r2SCAN predicts that Ti2Ta2C3 (C2/m) has a formation enthalpy of -0.88 eV per atom. r2SCAN0 predicts that F48LaTi7Zn8 (R-3) has a formation enthalpy of -3.35 eV per atom. r2SCAN+rVV10 gives RbNi2In9 (P6/mmm) an atomic volume of 23.7 Å^3/atom. r2SCAN gives the (001) InN2Ti4 surface (Cmcm) a γ_surf of 1.76 J m⁻². vdW-DF3-opt2 predicts that rhombohedral FLaO has a magnetic moment per atom of 0.00 Bohr magnetons per atom. HSE06 gives Al2GeMgN4 (Pc) a calculated minimum direct band gap of 4.61 eV, a calculated density of 3.91 g/cm^3 and a ΔE vs. competing phases of 16 meV per atom. the study of a defect (r2SCAN+rVV10, against HSE06's band edges) gives As_i in ordered Mg0.2Hg0.8S (I-4m2) a defect formation energy for a midgap Fermi level, minimized over the allowed atomic chemical potentials of 1.03 eV and an interstitial formation energy at mid-gap (elemental reference) of 1.03 eV. r2SCAN gives the (111) surface of ScZr3O (Pm-3m) a γ_surf of 1.57 J m⁻².